{"formula": "RuCo₄Ni₂", "sg": "I4mm, No. 107", "xc": "r2SCAN", "net moment [μB/atom]": 1.31}
{"formula": "Y₅RuIr₄", "sg": "P4/mmm, No. 123", "xc": "GAM", "remark": "doubtful", "density of states within about 0.2 eV of the Fermi level [states/eV per atom]": 0.453}
{"formula": "LaScV₂O₈", "sg": "I4̄m2, No. 119", "xc": "HSE06", "energy of formation [eV/atom]": -3.07}
{"formula": "Sr₂MgIr₃Sb₄", "sg": "P4̄m2, No. 115", "case": "Sb_Ir⁰ (4-fold site), 30-atom cell, chemical potentials of the pure elements", "xc": "rMS-RPBEl", "remark": "doubtful: it includes the strain energy of another functional's geometry", "defect formation energy [eV]": -0.10}
{"formula": "Ge₆S₃SeTe₂", "sg": "P1, No. 1", "case": "V_S⁰ (5-fold site), simulation box of 24 atoms", "xc": "HSE03", "theoretical widest gap near the Fermi level [eV]": 0.347, "theoretical gap between filled and empty levels [eV]": 0.347}
{"formula": "YHfIr₂", "sg": "P4/mmm, No. 123", "xc": "PET-OMAD-S (machine-learned potential)", "elastic constant C44 [GPa]": 63.12, "Poisson's ratio (Hill average)": 0.346, "longitudinal speed of sound in a polycrystal [km/s]": 3.980, "transverse speed of sound in a polycrystal [km/s]": 1.933, "elastic Debye temperature [K]": 245.7}
{"formula": "Y₃Cu₂Zn₄", "sg": "C2/m, No. 12", "case": "(001) surface plane, film thickness 15.1 Å", "xc": "r2SCAN+SOC", "work function [eV]": 3.12}
{"formula": "Sc₃Pd₂Ni", "sg": "P3̄m1, No. 164", "xc": "SevenNet-0 (machine-learned potential)", "remark": "without LO-TO splitting", "top optical phonon [cm-1]": 187}
{"formula": "NiFe", "sg": "P4/nmm", "case": "(100) surface, 6.1 Å film", "xc": "EAM (force field)", "surface energy [J/m2]": 1.97}
{"formula": "Ti₄AuZnC₂", "sg": "P6̄m2, No. 187", "xc": "PET-OMAD-S (machine-learned potential)", "remark": "without LO-TO splitting", "top optical phonon [cm-1]": 658}
{"formula": "ilmenite NiTiO₃", "case": "Ag_Ni, 1 out of 8", "xc": "DD-r2SCANH", "remark": "not the ground state", "theoretical widest gap near the Fermi level [eV]": 2.565, "theoretical gap between filled and empty levels [eV]": 0.000, "net spin moment of the cell [μB]": 15, "largest spin moment on one atom [μB]": 1.726}
{"formula": "YNi₂Zn₃", "sg": "P6/mmm, No. 191", "case": "Sr_Y, 1 out of 6", "xc": "HSE06", "density of states within about 0.4 eV of the Fermi level [states/eV per atom]": 0.438}